{"formula": "AuScSr2O6", "sg": "Fm-3m, #225", "xc": "SevenNet-l3i5 (machine-learned potential)", "Voigt–Reuss–Hill shear modulus [GPa]": 65.13, "Young's modulus (Voigt–Reuss–Hill average) [GPa]": 167.6, "second-order elastic constant C11 [GPa]": 231.4, "second-order elastic constant C12 [GPa]": 80.96, "second-order elastic constant C44 [GPa]": 59.15, "VRH Poisson's ratio": 0.287}
{"formula": "Mg6SSe4Te", "sg": "P3m1, #156", "xc": "MACE-MPA-0 (machine-learned potential)", "Voigt–Reuss–Hill shear modulus [GPa]": 16.28, "Young's modulus (Voigt–Reuss–Hill average) [GPa]": 43.65, "second-order elastic constant C11 [GPa]": 69.41, "second-order elastic constant C12 [GPa]": 37.90, "second-order elastic constant C13 [GPa]": 32.10, "second-order elastic constant C33 [GPa]": 69.33}
{"formula": "Zn3Cd2Se3Te2", "sg": "R3m, #160", "xc": "SevenNet-0 (machine-learned potential)", "Voigt–Reuss–Hill shear modulus [GPa]": 14.93, "Young's modulus (Voigt–Reuss–Hill average) [GPa]": 40.23, "second-order elastic constant C11 [GPa]": 65.39, "second-order elastic constant C12 [GPa]": 32.49, "second-order elastic constant C13 [GPa]": 30.75, "second-order elastic constant C33 [GPa]": 77.48}
{"formula": "PdTi", "sg": "P4/nmm, #129", "xc": "PET-MAD-S 1.6 (machine-learned potential)", "Voigt–Reuss–Hill shear modulus [GPa]": 50.19, "Young's modulus (Voigt–Reuss–Hill average) [GPa]": 133.6, "second-order elastic constant C11 [GPa]": 162.1, "second-order elastic constant C12 [GPa]": 113.8, "second-order elastic constant C13 [GPa]": 116.7, "second-order elastic constant C33 [GPa]": 169.1}
{"formula": "AuTa4C2P", "sg": "P-6m2, #187", "xc": "PET-MAD-S 1.6 (machine-learned potential)", "Voigt–Reuss–Hill shear modulus [GPa]": 99.78, "Young's modulus (Voigt–Reuss–Hill average) [GPa]": 257.8, "second-order elastic constant C11 [GPa]": 312.1, "second-order elastic constant C12 [GPa]": 119.2, "second-order elastic constant C13 [GPa]": 165.8, "second-order elastic constant C33 [GPa]": 348.6}
{"formula": "K3CuS2", "sg": "I41/amd", "xc": "PET-MAD-S 1.6 (machine-learned potential)", "Voigt–Reuss–Hill shear modulus [GPa]": 7.90, "Young's modulus (Voigt–Reuss–Hill average) [GPa]": 20.94, "VRH Poisson's ratio": 0.324, "longitudinal wave velocity of the polycrystalline aggregate [km/s]": 3.577, "isotropic aggregate V_S [km/s]": 1.824, "Debye temperature from elastic wave velocities [K]": 199.1}
{"formula": "V2PdAg", "sg": "P4/mmm", "xc": "PET-OMat-S (machine-learned potential)", "Voigt–Reuss–Hill shear modulus [GPa]": 61.01, "Young's modulus (Voigt–Reuss–Hill average) [GPa]": 161.9, "second-order elastic constant C11 [GPa]": 196.7, "second-order elastic constant C12 [GPa]": 162.6, "second-order elastic constant C13 [GPa]": 111.8, "second-order elastic constant C33 [GPa]": 239.7}
{"formula": "Cu2NiMoO6", "sg": "R3", "xc": "SevenNet-0 (machine-learned potential)", "Voigt–Reuss–Hill shear modulus [GPa]": 28.79, "Young's modulus (Voigt–Reuss–Hill average) [GPa]": 79.57, "second-order elastic constant C11 [GPa]": 181.7, "second-order elastic constant C12 [GPa]": 116.6, "second-order elastic constant C13 [GPa]": 74.19, "second-order elastic constant C33 [GPa]": 141.0}
{"formula": "PbInPt", "sg": "P4/nmm, #129", "xc": "PET-OMat-S (machine-learned potential)", "Voigt–Reuss–Hill shear modulus [GPa]": 18.85, "Young's modulus (Voigt–Reuss–Hill average) [GPa]": 51.94, "second-order elastic constant C11 [GPa]": 96.18, "second-order elastic constant C12 [GPa]": 63.05, "second-order elastic constant C13 [GPa]": 54.80, "second-order elastic constant C33 [GPa]": 101.1}
{"formula": "CaTaNO2", "sg": "P4/mmm", "xc": "SevenNet-l3i5 (machine-learned potential)", "Voigt–Reuss–Hill shear modulus [GPa]": 108.5, "Young's modulus (Voigt–Reuss–Hill average) [GPa]": 276.0, "second-order elastic constant C11 [GPa]": 422.8, "second-order elastic constant C12 [GPa]": 93.74, "second-order elastic constant C13 [GPa]": 88.75, "second-order elastic constant C33 [GPa]": 422.1}
{"formula": "Li2LaSi2", "sg": "P4/mmm", "xc": "PET-OMAD-S (machine-learned potential)", "Voigt–Reuss–Hill shear modulus [GPa]": 28.21, "Young's modulus (Voigt–Reuss–Hill average) [GPa]": 69.49, "second-order elastic constant C11 [GPa]": 85.43, "second-order elastic constant C12 [GPa]": 61.79, "second-order elastic constant C13 [GPa]": 20.03, "second-order elastic constant C33 [GPa]": 49.77}
{"formula": "LaFI2", "sg": "R3m, #160", "xc": "SevenNet-0+D3(BJ) (machine-learned potential)", "Voigt–Reuss–Hill shear modulus [GPa]": 9.24, "Young's modulus (Voigt–Reuss–Hill average) [GPa]": 24.07, "second-order elastic constant C11 [GPa]": 54.74, "second-order elastic constant C12 [GPa]": 28.16, "second-order elastic constant C13 [GPa]": 6.47, "second-order elastic constant C33 [GPa]": 21.32}